Computed values

Crystal; Symmetry; Method; Result
rhombohedral Ni7Te6O18Cl2; #148; r²SCAN+U shifted to the HSE06 gap; "refractive index at long wavelengths 2.00; electronic permittivity 3.99; refractive index at 589 nm 2.05; birefringence at long wavelengths 0.032; birefringence at 589 nm 0.037; Abbe number 27"
triclinic FeV3Sb2P6O24; #1; r²SCAN+U shifted to the HSE06 gap; "refractive index at long wavelengths 1.82; electronic permittivity 3.31; refractive index at 589 nm 1.88; birefringence at long wavelengths 0.086; birefringence at 589 nm 0.116; onset of direct absorption at 1 per μm 2.44 eV"